Calculated properties

Compound, Space group, System, Method, Remark, Formation enthalpy [eV atom⁻¹]
Ge3TeSSe4, P3m1, -, r2SCAN, doubtful: it includes the strain energy of another functional's geometry, -0.1
IrNb, P2/m, -, BEEF-vdW, doubtful: it includes the strain energy of another functional's geometry, -0.5
Cr3C, Pnma, -, LDA, doubtful: it includes the strain energy of another functional's geometry, -0.2
GaCo2La, P63/mmc, -, PBEsol, -, -0.3
Si2SO3, P1, ordered P1 structure with 42% unlike-atom pairs, PBEsol, -, -2.3
PbNi3, Pm-3m, -, PET-OMat-S (machine-learned potential), -, 0.2
GeSnO2Br2, P4mm, -, r2SCAN+rVV10, -, -1.1
Ni5ZrAs, P4/mmm, -, PBEsol, -, -0.4
AlGaPd2Co2Mn2, P-4m2, -, r2SCAN+rVV10, -, -0.5
MoNb2ZrGe4, R-3m, -, PET-OMAD-S (machine-learned potential), -, -0.3
CuCoLa2Mg, P4/mmm, -, SCAN, doubtful: it includes the strain energy of another functional's geometry, 0.0
Fe4YbBaO7, I-4, -, r2SCAN, -, -2.1
InVHf2, P4/mmm, -, HSE06, doubtful: it includes the strain energy of another functional's geometry, -0.1
Ag2BeSiTe4, I-42m, -, MACE-MPA-0 (machine-learned potential), -, -0.1
W2ZrNbC4, P2/m, -, PET-OMAD-S (machine-learned potential), -, -0.4
Hf4CN, Cmmm, -, optB88-vdW, doubtful: it includes the strain energy of another functional's geometry, -1.1
Al5Ag9Si, R3, -, r2SCAN, -, 0.1
ScBi3Ru2O9, C2/m, -, r2SCAN, doubtful: it includes the strain energy of another functional's geometry, -1.4
CrRb3H6, Fm-3m, -, PBEsol, -, -0.2
CsAs4N3O6, P6/mmm, -, rev-vdW-DF2, -, -1.0
ZnInLaTeSe2, Pm, -, r2SCAN+rVV10, -, -1.1
InAlGa2Cu4Pd4Sc4, I-42m, -, PBEsol, -, -0.6
La2AuCdSi2, P-6m2, -, vdW-DF-cx, doubtful: it includes the strain energy of another functional's geometry, -0.7
Pb3SeSI2, Cm, -, r2SCAN, -, -0.8